Computed values

Calculations on Fd-3m PrMg2(111) on Pnma PtSi(100) with r2SCAN+rVV10 yield a work of separation of 3.19 J/m^2, a shortest interatomic distance across the interface of 2.63 Å and a Φ(PrMg2) − Φ(PtSi) of -1.87 eV. Calculations on orthorhombic BaSiN2(010) covered by tetragonal InGaSb2(100) [zincblende (110)] with r2SCAN+rVV10 yield a work of separation of 0.358 J/m^2, a shortest interatomic distance across the interface of 3.57 Å and an interface dipole of 1.97 eV. With r2SCAN+rVV10, we obtain for cubic GaP(100) covered by cubic YSe(100) (remark: this method failed a lab check: work of separation) a work of separation of 1.27 J/m^2. Calculations on cubic CaSe(100) covered by cubic CrN(100) with r2SCAN+rVV10 yield a work of separation of 0.611 J/m^2, a shortest interatomic distance across the interface of 3.19 Å and an interface dipole of 0.437 eV. Calculations on Fm-3m Al(111) on Fm-3m Co2MnSn(111) with r2SCAN+rVV10 yield a work of separation of 4.51 J/m^2, a shortest interatomic distance across the interface of 2.27 Å and a Φ(Al) − Φ(Co2MnSn) of -0.0151 eV. Calculations on cubic BaO(100) covered by tetragonal ZnGa2Se4(100) with r2SCAN+rVV10 yield a work of separation of 0.291 J/m^2, a shortest interatomic distance across the interface of 3.26 Å and an interface dipole of 0.984 eV. Calculations on tetragonal TiAl(110) covered by cubic CoS2(100), lattice match 2 with r2SCAN+rVV10 yield a work of separation of 3.21 J/m^2, a shortest interatomic distance across the interface of 2.30 Å and a Φ(CoS2) − Φ(TiAl) of 0.772 eV. Calculations on cubic Si(110) covered by tetragonal Ga2Te5(101), lattice match 2 with r2SCAN+rVV10 yield a work of separation of 1.33 J/m^2, a shortest interatomic distance across the interface of 2.41 Å and an interface dipole of -0.435 eV.